- MoOS (space group Cmmm, No. 65): DFT (PBE) average DOS within approximately ±0.2 eV of the Fermi level 0.490 states/eV per atom
- rock-salt TiN (space group Fm-3m), +1.2% biaxial strain in the (001) plane: DFT (PBE) average DOS within approximately ±0.2 eV of the Fermi level 0.438 states/eV per atom, Fermi-surface average of v_F 6.840 10⁵ m/s, strain-induced change in total energy 5.136 meV/atom, mean in-plane stress (negative in compression) 7.056 GPa
- SrZrNi4P4 (space group C2/m): DFT (PBEsol) average DOS within approximately ±0.2 eV of the Fermi level 0.327 states/eV per atom, arithmetic mean of the Voigt and Reuss shear moduli 89.44 GPa, isotropic Young's modulus in the Voigt–Reuss–Hill (VRH) scheme 225.2 GPa
- MoWNb (space group Fmm2, No. 42): r2SCAN meta-GGA average DOS within approximately ±0.2 eV of the Fermi level 0.450 states/eV per atom, Fermi-surface average of v_F 8.414 10⁵ m/s
- AlB2-type hafnium diboride (space group P6/mmm, No. 191), at 16 gigapascals: AM05 average DOS within approximately ±0.2 eV of the Fermi level 0.094 states/eV per atom, intraband plasma frequency ω_p (isotropic average) 4.919 eV, ħω_p,ab 5.017 eV, free-carrier plasma energy in the c direction 4.718 eV, directionally averaged resistivity–mean free path product 20.88 10⁻¹⁶ Ω m², bulk resistivity × MFP, basal plane 20.06 10⁻¹⁶ Ω m²
- NiAs-type nickel bismuthide: WC average DOS within approximately ±0.2 eV of the Fermi level 0.630 states/eV per atom
- rock-salt vanadium nitride: WC average DOS within approximately ±0.2 eV of the Fermi level 0.817 states/eV per atom, Fermi-surface average of v_F 4.395 10⁵ m/s
- Zn2NaGe2 (space group I4/mmm, No. 139), [001] axis strained by +2%, remaining dimensions unchanged: PBE+D3(BJ) average DOS within approximately ±0.2 eV of the Fermi level 0.194 states/eV per atom, strain-induced change in total energy 2.753 meV/atom, longitudinal stress in uniaxial tension (+) or compression (−) 2.249 GPa
- FeZr2 (space group I4/mcm, No. 140), +1% [100] uniaxial strain: DFT-LDA average DOS within approximately ±0.2 eV of the Fermi level 1.016 states/eV per atom
- TiSe2 (titanium diselenide), 2D slab, strained +0.5% along both in-plane axes: r2SCAN meta-GGA average DOS within approximately ±0.2 eV of the Fermi level 0.163 states/eV per atom, strain-induced change in total energy 0.179 meV/atom, average in-plane stress (tensile positive) 0.434 N/m
- Sn2CuAg5 (space group Pm, No. 6): DFT (PBE) (remark: doubtful: the k-mesh, or the interpolation on it, may be too coarse) average DOS within approximately ±0.2 eV of the Fermi level 0.275 states/eV per atom
- V6AlSb (space group P-6m2), at 7.5 GPa: DFT (PBEsol) average DOS within approximately ±0.2 eV of the Fermi level 1.174 states/eV per atom